Simulation summary

| Formula | Symmetry | System | Theory | Remark | Result | measured |
|---|---|---|---|---|---|---|
| Mg3La3IrPd2 | P-62m | (10-10) surface, 13.0 Å film | PBEsol | - | density of states within about 0.2 eV of the Fermi level 0.767 states/eV per atom | - |
| RuNiSi | - | (001) film, ≈10-Å-thick layer with the outermost Ni substituted by Co, indices in the ordered crystal's lattice basis | HSE06 | - | calculated band gap 0.00 eV | - |
| Ca$_2$AgZn$_3$Sn$_4$ | C222 | Pb-on-Sn substitution (Pb$_\text{Sn}$) (site 2 of 3), substitution level 1/12 | r2SCAN-L | doubtful: it includes the strain energy of another functional's geometry | substitution energy 0.22 eV | - |
| Hf$_3$PtS$_8$ | - | neutral vacant S site (Vac$_\text{S}$) (site 4 of 4) in a sheet, 36 atoms/cell | HLE16 | - | calculated widest gap near the Fermi level 1.072 eV; calculated gap between filled and empty levels 1.072 eV | - |
| TaN | P-62m | - | r²SCAN | - | lattice constant a 5.210 Å; lattice constant c 2.913 Å; density 14.18 g/cm³; mean distance to the nearest neighbour 2.085 Å; shortest distance between two atoms 2.043 Å | a = 5.191, c = 2.906 Å (ε, hexagonal), density 13800 kg/m³ (ε, hexagonal) |
| NbMoPtAl$_5$ | Pmm2 | - | r²SCAN | - | volume 15.3 Å³/atom | - |
| CsCNSe | Pnma | (100) surface, 12.1 Å film | HSEsol | - | calculated smallest direct gap 4.712 eV | - |
| (100)-oriented Al$_6$PAs$_5$ surface | C2 | 12.0-Å-thick slab | r2SCAN+D3(BJ) | doubtful: it includes the strain energy of another functional's geometry | surface energy 1.00 J/m2 | - |
| BaZnGa$_2$Al | I$\bar{4}$m2 | neutral Al-on-Zn antisite (Al$_\text{Zn}$), pure-element reservoirs, 25-atom supercell | PBEsol | - | formation energy -0.18 eV | - |
| (001)-oriented Ca$_2$RhN$_2$ surface | I4/mmm | 18.4-Å-thick slab | HSEsol | - | work function 2.49 eV | - |
| LaScZn$_8$Ga$_4$ | C2/m | - | r²SCAN | - | mean distance from Sc to its 16 nearest neighbours 3.264 Å; mean distance from La to its 16 nearest neighbours 3.268 Å | - |
| ScZr$_2$PdCu$_2$Al$_3$ | Amm2 | Au-on-Pd substitution (Au$_\text{Pd}$), substitution level 1/4 | HSE06 | - | density of states within about 0.4 eV of the Fermi level 0.476 states/eV per atom | - |